Simulation summary

With r²SCAN, we obtain for orthorhombic Cu₂RhTiO₆ [Ibca] a formation energy per atom of -1.52 eV per atom.
With r²SCAN, we obtain for monoclinic AlGe [P2/c] a formation energy per atom of 0.03 eV per atom.
With r²SCAN, we obtain for Y5N4 [C2/m] a formation energy per atom of -1.73 eV per atom.
Calculations on Ba2FeCrO5 [Pmc21] with r2SCAN+U yield a formation energy per atom of -2.54 eV per atom.
With r2SCAN+rVV10, we obtain for monoclinic Bi₂SbSe₅ [C2/m] a formation energy per atom of -0.33 eV per atom.
Calculations on tetragonal RbLiCl₂ [P4₁2₁2] with PBE0 yield a formation energy per atom of -2.00 eV per atom.
With r²SCAN, we obtain for CsFeSiO4 [F-43m] a formation energy per atom of -2.35 eV per atom.
With r2SCAN+rVV10, we obtain for orthorhombic chromium germanium tritelluride [Fdd2] a formation energy per atom of -0.22 eV per atom.
Calculations on triclinic Fe₇O₈ [P1̄] with r2SCAN+U yield a formation energy per atom of -1.47 eV per atom.
Calculations on monoclinic CaSn(CO₃)₂ [P2₁/c] with r²SCAN yield a formation energy per atom of -1.92 eV per atom.
Calculations on tetragonal PtSi₃ [I4mm] with r²SCAN yield a formation energy per atom of -0.02 eV per atom.
With r2SCAN+rVV10, we obtain for orthorhombic YTi₃Sb₄ [Fmmm] a formation energy per atom of -0.79 eV per atom.
With r²SCAN, we obtain for monoclinic Y₃NiHfN₅ [C2/m] a formation energy per atom of -1.58 eV per atom.
Calculations on orthorhombic Pt₃GeSe₅ [Pnma] with r2SCAN+rVV10 yield a formation energy per atom of -0.41 eV per atom.
With r2SCAN+rVV10, we obtain for monoclinic InMoO₄(O₂) [C2/c] a formation energy per atom of -1.47 eV per atom.
Calculations on trigonal W₄Sb₂Se₁₁ [P3] with optB86b-vdW yield a formation energy per atom of -0.40 eV per atom.
With r²SCAN, we obtain for tetragonal Mn₄Ni₃Cu₉ [P4/mmm] a formation energy per atom of -0.07 eV per atom.
With r²SCAN, we obtain for monoclinic Mn₃Pd₂Ga [C2/m] a formation energy per atom of -0.39 eV per atom.
With r²SCAN, we obtain for orthorhombic CuIn₂GeO₆ [Amm2] a formation energy per atom of -1.59 eV per atom.
With r²SCAN, we obtain for monoclinic Sr₃CoNbN₄ [P2₁/c] a formation energy per atom of -0.95 eV per atom.
With r²SCAN, we obtain for monoclinic NbInSn [P2₁/c] a formation energy per atom of -0.08 eV per atom.
Calculations on zinc-blende aluminum monophosphide [F4̄3m] with r²SCAN yield a formation energy per atom of -0.75 eV per atom. When it is measured, the formation enthalpy is -39.3 kcal/mol (298 K).
Calculations on tetragonal GaSnTaS₅ [P4/nmm] with r2SCAN+rVV10 yield a formation energy per atom of -0.53 eV per atom.
Calculations on Y2ScN3 [Pnma] with r²SCAN yield a formation energy per atom of -1.83 eV per atom.